Calculated properties

When O4 Sn1 Zr1 (P2/c) is calculated with the study of doping limits (r2SCAN, against HSE06's band edges), the VBM-referenced Fermi energy at the hole-doping limit is 1.27 eV and the n-type Fermi-level limit below EC is 0.49 eV.

We ran the study of doping limits (r2SCAN, against HSE06's band edges) on double perovskite Ba₂MgTeO₆ and found that its VBM-referenced Fermi energy at the hole-doping limit is 0.72 eV.

We ran the study of doping limits (r2SCAN, against HSE06's band edges) on orthorhombic beryllium silicon nitride and found that its VBM-referenced Fermi energy at the hole-doping limit is 1.60 eV, its n-type Fermi-level limit below EC is 1.74 eV and its larger of the n-type and p-type doping limits is 1.74 eV.

We ran the study of doping limits (r2SCAN, against HSE06's band edges) on Ag2 Be1 Ge1 S4 (I4̄) and found that its VBM-referenced Fermi energy at the hole-doping limit is 0.28 eV and its n-type Fermi-level limit below EC is 0.97 eV.

We ran the study of doping limits (r2SCAN+rVV10, against HSE06's band edges) on Bi2 Ca2 Te5 (P3̄m1) and found that its VBM-referenced Fermi energy at the hole-doping limit is 0.22 eV and its n-type Fermi-level limit below EC is 0.42 eV.

When O8 Si1 Zr3 (I4̄2m) is calculated with the study of doping limits (r2SCAN, against HSE06's band edges), the VBM-referenced Fermi energy at the hole-doping limit is 1.41 eV.

We ran the study of doping limits (r2SCAN, against HSE06's band edges) on RbScO2 (P63/mmc) and found that its VBM-referenced Fermi energy at the hole-doping limit is 0.57 eV and its n-type Fermi-level limit below EC is 1.94 eV.

When Ba2 Mg1 N2 (I4/mmm) is calculated with the study of doping limits (r2SCAN, against HSE06's band edges), the VBM-referenced Fermi energy at the hole-doping limit is 1.19 eV, the n-type Fermi-level limit below EC is -0.93 eV and the larger of the n-type and p-type doping limits is 1.19 eV.

We ran the study of doping limits (r2SCAN, against HSE06's band edges) on Sr2Sn (Pnma) and found that its VBM-referenced Fermi energy at the hole-doping limit is -0.52 eV.

We ran the study of doping limits (r2SCAN, against HSE06's band edges) on garnet-type Na₃Ga₃Te₂O₁₂ and found that its VBM-referenced Fermi energy at the hole-doping limit is 1.16 eV.

When Cu2 Ge1 S2 Te1 (Cc) is calculated with the study of doping limits (r2SCAN, against HSE06's band edges), the VBM-referenced Fermi energy at the hole-doping limit is -0.39 eV and the n-type Fermi-level limit below EC is -0.018 eV.

When Ba2SeS (R-3m) is calculated with the study of doping limits (r2SCAN+rVV10, against HSE06's band edges), the VBM-referenced Fermi energy at the hole-doping limit is -0.26 eV and the n-type Fermi-level limit below EC is -1.50 eV.